| Formula | Symmetry | System | Theory | Remark | Result |
|---|---|---|---|---|---|
| intermetallic V3Pb | Pm-3n, no. 223 | on the lattice of V3Pt | r2SCAN | - | density of electronic states g(E) within roughly 0.2 eV on either side of the Fermi level 1.151 states/eV per atom |
| Ga2NP | R3m, no. 160 | -1% uniaxial strain along [1-100] | r2SCAN | - | density of electronic states g(E) within roughly 0.2 eV on either side of the Fermi level 0.059 states/eV per atom; strain energy 0.752 meV per atom; uniaxial stress (+ tensile, − compressive) -1.572 GPa |
| cubic Laves phase YbCo2 | - | - | HSE06 | - | density of electronic states g(E) within roughly 0.2 eV on either side of the Fermi level 0.619 states/eV per atom; spin polarisation near the Fermi level -66.85 %; largest atomic spin magnetic moment 1.953 μ_B |
| Ta2Ru | P-3m1 | - | r2SCAN+SOC | - | density of electronic states g(E) within roughly 0.2 eV on either side of the Fermi level 0.363 states/eV per atom |
| intermetallic AgAl4 | R-3m, no. 166 | - | AM05 | - | density of electronic states g(E) within roughly 0.2 eV on either side of the Fermi level 0.316 states/eV per atom |
| intermetallic WPt2 | I4/mmm, no. 139 | - | r2SCAN-L | - | density of electronic states g(E) within roughly 0.2 eV on either side of the Fermi level 0.596 states/eV per atom |
| intermetallic AuRh3 | P-6m2, no. 187 | on the lattice of IrRh3 | PBEsol | - | density of electronic states g(E) within roughly 0.2 eV on either side of the Fermi level 1.542 states/eV per atom; average Fermi velocity 3.118 10⁵ m/s; Drude ħω_p (rms average over x, y and z) 6.399 eV; Drude ħω_p (ab-plane component) 6.549 eV; free-carrier plasma energy in the c direction 6.090 eV; direction-averaged resistivity scaling figure of merit (ρ_0λ) 4.874 10⁻¹⁶ Ω m² |
| TaRh2 | Cmmm | +0.8% biaxial strain in the (001) plane | r2SCAN | - | density of electronic states g(E) within roughly 0.2 eV on either side of the Fermi level 0.438 states/eV per atom; strain energy 2.136 meV per atom; mean in-plane stress σ_∥ (positive = tensile) 2.968 GPa |
| intermetallic TaSn | I4/mmm, no. 139 | - | HSE06 | - | density of electronic states g(E) within roughly 0.2 eV on either side of the Fermi level 0.583 states/eV per atom; average Fermi velocity 4.469 10⁵ m/s |
| intermetallic TaCoCu4 | F-43m, no. 216 | - | HSE06 | doubtful: a missing or small moment may come from starting with too little spin, or none | density of electronic states g(E) within roughly 0.2 eV on either side of the Fermi level 0.130 states/eV per atom |
| intermetallic PtRuCuAl | P42/mmc, no. 131 | - | r2SCAN | - | density of electronic states g(E) within roughly 0.2 eV on either side of the Fermi level 0.576 states/eV per atom; spin polarisation near the Fermi level -37.63 %; largest atomic spin magnetic moment 0.743 μ_B |
| rhodium copper telluride (RhCuTe4) | P2/m, no. 10 | at 4 GPa | r2SCAN+SOC | - | density of electronic states g(E) within roughly 0.2 eV on either side of the Fermi level 0.391 states/eV per atom |
| scandium indium nitride (Sc2In2N) | R-3m, no. 166 | - | HSE06 | - | density of electronic states g(E) within roughly 0.2 eV on either side of the Fermi level 0.459 states/eV per atom |
| Lu4Ir2AgAuC2 | I4/mmm | +1.12% shear strain between [100] and [001] | HSE06 | - | density of electronic states g(E) within roughly 0.2 eV on either side of the Fermi level 0.210 states/eV per atom; strain energy 0.355 meV per atom; σ_shear 0.556 GPa |
| calcium lutetium aluminum oxide (CaLu2AlO) | P4/mmm, no. 123 | - | PBEsol | - | density of electronic states g(E) within roughly 0.2 eV on either side of the Fermi level 0.429 states/eV per atom; arithmetic mean of the Voigt and Reuss shear moduli 58.76 GPa; E_VRH 142.4 GPa; elastic tensor component C11 169.0 GPa; elastic tensor component C12 59.95 GPa; elastic tensor component C13 34.76 GPa |
| intermetallic TaNi | P4/nmm, no. 129 | - | SCAN | - | density of electronic states g(E) within roughly 0.2 eV on either side of the Fermi level 0.502 states/eV per atom; average Fermi velocity 4.681 10⁵ m/s |
| intermetallic CaLi2In | Fm-3m, no. 225 | on the lattice of CaAu2In | WC | - | density of electronic states g(E) within roughly 0.2 eV on either side of the Fermi level 0.662 states/eV per atom; average Fermi velocity 3.983 10⁵ m/s |
| Ca3Ag2Ga | P4/mmm | - | r2SCAN+SOC | - | density of electronic states g(E) within roughly 0.2 eV on either side of the Fermi level 0.567 states/eV per atom |
| tantalum molybdenum silicide (Ta5MoSi2) | P-4m2, no. 115 | - | PBEsol | - | density of electronic states g(E) within roughly 0.2 eV on either side of the Fermi level 0.861 states/eV per atom; arithmetic mean of the Voigt and Reuss shear moduli 109.0 GPa; E_VRH 280.8 GPa; elastic tensor component C11 399.1 GPa; elastic tensor component C12 134.2 GPa; elastic tensor component C13 123.2 GPa |
| IrRu7 | Fm-3m | on the lattice of IrPt7 | r2SCAN+SOC | - | density of electronic states g(E) within roughly 0.2 eV on either side of the Fermi level 1.137 states/eV per atom |
| MgTi2C | R3m | - | vdW-DF2 | - | density of electronic states g(E) within roughly 0.2 eV on either side of the Fermi level 0.747 states/eV per atom; average Fermi velocity 2.622 10⁵ m/s |
| LaNi2In2B | P4/mmm | - | HSE06 | - | density of electronic states g(E) within roughly 0.2 eV on either side of the Fermi level 0.508 states/eV per atom |
| LaZrAu2Ge2 | P-3m1 | - | LDA | - | density of electronic states g(E) within roughly 0.2 eV on either side of the Fermi level 0.712 states/eV per atom |
| intermetallic Ni5Ag | Cmmm, no. 65 | - | r2SCAN | - | density of electronic states g(E) within roughly 0.2 eV on either side of the Fermi level 1.262 states/eV per atom; spin polarisation near the Fermi level -76.90 %; largest atomic spin magnetic moment 0.775 μ_B |